Bi2Sb4SeTe8 (Cm) | PET-OMat-S+D3(BJ) (machine-learned potential) | frequency of the lowest Γ-point optical mode (negative values denote imaginary frequencies) 32.34 1/cm
Co2GeZn (P4/mmm) | PBEsol | frequency of the lowest Γ-point optical mode (negative values denote imaginary frequencies) 158.6 1/cm
Br6CrCs2Li (P-3m1) | SevenNet-0 (machine-learned potential) | frequency of the lowest Γ-point optical mode (negative values denote imaginary frequencies) 28.16 1/cm
LaNiRhSbSn (P4/nmm) | PBEsol | frequency of the lowest Γ-point optical mode (negative values denote imaginary frequencies) 65.23 1/cm
CdGa2SnO6 (C2/c) | PBEsol | frequency of the lowest Γ-point optical mode (negative values denote imaginary frequencies) 61.30 1/cm
Au2GeSb (Pmmn) | PET-MAD-S 1.6 (machine-learned potential) | frequency of the lowest Γ-point optical mode (negative values denote imaginary frequencies) 29.35 1/cm
Cd2HgSSe2 (Cmc2_1) | PBEsol | frequency of the lowest Γ-point optical mode (negative values denote imaginary frequencies) 27.76 1/cm
ordered In0.6Ga0.4Sb (I-4m2) | PBEsol | frequency of the lowest Γ-point optical mode (negative values denote imaginary frequencies) 33.56 1/cm
AgAuSr (P-6m2) | MACE-MPA-0 (machine-learned potential) | frequency of the lowest Γ-point optical mode (negative values denote imaginary frequencies) 57.27 1/cm
Fe4Ni3 (R3m) | PBEsol | frequency of the lowest Γ-point optical mode (negative values denote imaginary frequencies) 17.01 1/cm
Mo4Sc3 (I4/mmm) | PBEsol | frequency of the lowest Γ-point optical mode (negative values denote imaginary frequencies) 63.17 1/cm
Ag3AlAu4 (P4/mmm) | EAM (force field) (remark: doubtful: it relaxed to a cell whose proportions differ from the given one's by over 8%) | frequency of the lowest Γ-point optical mode (negative values denote imaginary frequencies) 32.74 1/cm
CaZn5Zr4 (P4/mmm) | PET-OMAD-S (machine-learned potential) | frequency of the lowest Γ-point optical mode (negative values denote imaginary frequencies) 52.94 1/cm
TaWMoSi6 (I4mm) | PBEsol | frequency of the lowest Γ-point optical mode (negative values denote imaginary frequencies) 117.2 1/cm
LiCrBr4 (P2/m) | rVV10 | frequency of the lowest Γ-point optical mode (negative values denote imaginary frequencies) 80.71 1/cm
In4LaRu (Pmma) | PET-OMat-S (machine-learned potential) | frequency of the lowest Γ-point optical mode (negative values denote imaginary frequencies) 50.56 1/cm